Q: What does GGA-PBEsol give for the band of the Hf-O stretch of OH bonded to Hf (the higher in wavenumber of 2 such; one mode per cell) at the reacting site after the step O-H* + O-Hf(OH)3* → (O)2Hf(OH)2* + H2O (earlier: HfCl4 binds at O-H and loses Cl as HCl, then H2O replaces the grafted group's Cl with OH, releasing HCl (three times)) on amorphous SiO$_{2}$ surface carrying 4.1 × 10¹⁴ OH/cm² (1.5 nm² cell) (remark: not checked against measurements; one small patch, and a learned potential made the glass; the product may have lower forms; rough, from few k-points)?
A: The per-cell infrared absorption intensity summed over x and y in the surface plane is 6.3 km/mol.